GGA-PBE gives tetragonal Sr2HfSnO6 (P4/mmm, no. 123) (4 GPa) a CBM effective mass of 0.31 m0.

LDA gives monoclinic TiPtSe4 (C2/m, no. 12) (remark: doubtful: it includes the strain energy of another functional's geometry) a formation energy of -0.7 eV per atom.

r²SCAN predicts that tetragonal Pb4C3Ge (P-4m2, no. 115) has a mean atomic volume of 22 Å³/atom.

r²SCAN gives orthorhombic Ir7Pt (Cmmm, no. 65) ((010)-plane biaxial strain: -2.4%) a mean atomic volume of 14 Å³/atom.

PET-OMAD-S+D3(BJ) (machine-learned potential) gives trigonal Cd6S2Se3Te (P3m1, no. 156) a formation energy of -0.5 eV per atom.

optB88-vdW gives monoclinic Ta2Pt2SSe7 (Pm, no. 6) (remark: doubtful: it includes the strain energy of another functional's geometry) a formation energy of -0.6 eV per atom.

PET-OMat-S (machine-learned potential) gives Fe2Au3Ni3 (Pmmm) (remark: without LO-TO splitting) a top zone-centre optical mode of 215 1/cm.

HSE predicts that Al2AsSb (P-4m2) (on the lattice of Al2PSb) has a calculated smallest direct gap of 1.371 eV.

GGA-PBEsol gives tetragonal Ba3ZrSn2O9 (P4/mmm, no. 123) (remark: without LO-TO splitting) a top zone-centre optical mode of 714 1/cm.

MACE-MPA-0 (machine-learned potential) gives trigonal Ge3As4 (P31c, no. 159) a formation energy of 0.1 eV per atom.

LDA predicts that an isolated sheet of BiSbSe2Te has an ionization potential (IP) of 5.7 eV.

GGA-PBEsol gives hexagonal LiCaP (P-62m, no. 189) ((0001)-plane biaxial strain: +1%) (remark: without LO-TO splitting) a top zone-centre optical mode of 390 1/cm.